Simulation summary

1. amorphous indium gallium oxide with an atomic In:Ga ratio of 3:1, O atom (bonded to 3 In and 1 Ga; 3.58 Å from the defect) at interstitial H (charge -1; as a hydroxyl; nearest metals In at 2.6 Å, In at 2.6 Å, In at 3.2 Å, Ga at 3.2 Å and In at 3.3 Å): DFT (r2SCAN) (remark: such values missed their lab check; a learned potential made the glass; it may ionize in a larger cell; metals trap two of the electrons, and in HSE06 such forms are almost never as stable as charge +1) ¹⁷O quadrupolar coupling constant C_Q -1.20 MHz, ηQ 0.43
2. gaseous norbornadiene, name: bicyclo[2.2.1]hepta-2,5-diene: r2SCAN-D4//ωB97X-D3(BJ) first adiabatic ionization energy 7.92 eV
3. hydroxylated (0001) surface of α-Al₂O₃ with a bridging OH density of 15.3 nm⁻², Sn atom (bonded to 4 O, and to O of the surface) of intact adsorbed Sn(OMe)4, coverage 0.73 × 10¹⁴ cm⁻²: HSE06 ΔSCF on r2SCAN+rVV10 geometries (remark: not checked against measurements) core-level Sn 3d5/2 binding-energy shift (relative to Sn bonded to 4 O in gaseous Sn(OMe)4) -1.42 eV
4. AlN(0001), with NH2 on three in four of the top Al atoms and NH3 on the rest, reaction N-H* + RuO4 → N-RuO3(OH)*, 1.00 nm² cell: r2SCAN+rVV10 (remark: this method missed its lab check on barriers; the polar slab has an unscreened field) ΔE‡ (from the adsorbed state) 2.11 eV, transition-state energy referenced to the reactants at infinite separation 1.62 eV